Calculated properties

According to DD-r2SCAN, substitutional chromium on the tin site in rutile SnO<sub>2</sub> (P4<sub>2</sub>/mnm, No. 136) (most stable geometry for each charge state) (remark: the spin is unsure; not checked against measurements) has a charge-state transition level (0/+1) referenced to the VBM of 0.63 eV, a linear pressure coefficient of ε(+1/0) − E<sub>VBM</sub> of 10 meV/GPa and a d[E<sub>C</sub> − ε(+1/0)]/dP of 44 meV/GPa.
At the r2SCAN on r2SCAN+rVV10 geometries level, a surface O atom (bonded to 2 Hf, and to In of the adsorbate; 0.7 Å below the adsorbate-free surface's top heavy atom) beside the adsorbed product of the step O-H* + InMe3 → O-InMe2* + CH4 on hydroxylated monoclinic HfO<sub>2</sub>(-111) surface (2.3 terminal OH/nm², 2.3 bridging OH/nm²) (surface coverage 0.76 nm⁻²) (remark: the product may have lower forms) shows an O Bader charge (ground state) of -1.29 e and an O Bader charge (core-hole state, incl. hole charge) of -0.79 e.
At the DFT-r2SCAN level, substitutional vanadium on the lanthanum site in A-type La<sub>2</sub>O<sub>3</sub> (net spin moment: 1 μB for charge +1, 2 μB for charge 0) (remark: such values missed their lab check) shows a Franck–Condon energy E<sub>FC</sub> in final charge state +1, from the ground-state geometry of initial charge state 0 of 1.24 eV, a Huang-Rhys parameter for charge state +1, from the relaxed geometry of charge state 0 of 28, a 1D effective phonon energy ħΩ, charge +1, +1/0 CCD of 39 meV, a Franck–Condon energy E<sub>FC</sub> in final charge state 0, from the ground-state geometry of initial charge state +1 of 1.18 eV, a Huang-Rhys parameter for charge state 0, from the relaxed geometry of charge state +1 of 29 and a 1D effective phonon energy ħΩ, charge 0, +1/0 CCD of 36 meV.
According to transition-state theory on RPBE with r2SCAN+rVV10's prefactor, the Au monomer at an A step (square microfacet) on Mg(0001) (remark: the same calculation in r2SCAN+rVV10 missed its lab check on barriers; the adatom is metastable, as it's lower once it enters or rearranges the surface; only a scale, as the barrier is under 3 kT) has a Γ<sub>hop</sub> per path on the terrace at 25 °C of 1e+11 s⁻¹, a Γ<sub>hop</sub> per path on the terrace at 100 °C of 1.5e+11 s⁻¹, a Γ<sub>hop</sub> per path on the terrace at 250 °C of 2.5e+11 s⁻¹ and a Γ<sub>hop</sub> per path on the terrace at 400 °C of 3.3e+11 s⁻¹.
According to LAK on r2SCAN geometries, α-phase Ga<sub>2</sub>O<sub>3</sub> (R-3c) where Mo occupies 1.56% of the Ga sites, dopant density 6.5 × 10²⁰ cm⁻³ (periodic dopants in charge state q = 0, undoped lattice parameters from r2SCAN, w/o SOC) (remark: not checked against measurements) has a majority-channel Mo d-level centroid in the conduction band, E − E<sub>VBM</sub> of 7.01 eV, a bottom of the majority-spin Mo d level in the conduction band, above the valence band edge of 6.87 eV, a top of the majority-spin Mo d level in the conduction band above the valence band edge of 7.16 eV, a majority-spin CB Mo d level occupation of 0.0 % and a Mo character of the majority spin Mo d-derived conduction-band level of 35 %.
At the RPBE level, Co diffusion in bulk hcp Ru (remark: the same calculation in r2SCAN missed its lab check) shows an energy of Co in the substitutional position above its ground-state configuration there of 0.00 eV and an energy of the Co_Ru–v_Ru pair above the most favourable Co configuration there of 2.64 eV.
According to DFT-HSE06, a defect pair of substitutional fluorine on the oxygen site and an oxygen-site vacancy in zircon-type ZrSiO<sub>4</sub> (charge 0, spin 1/2, about Cs symmetry, nucleus: Zr with 7 O at 2.08 to 2.29 Å and 1 F at 2.09 Å, 4.37 Å from the atom with the most spin) (remark: hardly checked against measurements for such a metal; this charge is never the stable one; much of the isotropic part may be the PAW potential's error; the isotropic part is numerically unsure by about 3 MHz; the orbital term is left out, and may be large; the isotropic part lacks core polarization) has a zirconium-91 principal hyperfine coupling (smallest in magnitude) of -9.53 MHz, a ⁹¹Zr hyperfine interaction tensor eigenvalue of second-largest magnitude of -9.87 MHz and a zirconium-91 principal hyperfine coupling (largest in magnitude) of -13.2 MHz.
At the r2SCAN+rVV10 level, the etch step (*Si)2(*SiH)Si(NH2) + HBr(g) → (*Si)2(*SiH)SiBr + NH3(g) (HBr replacing NH2) on Si(100)-(2×1) fully covered by NH<sub>2</sub>–Si–Si–H dimers, all oriented the same way within the row (1.18 nm² surface cell) shows a change in zero-point energy from isolated reactants to isolated products of 0.09 eV.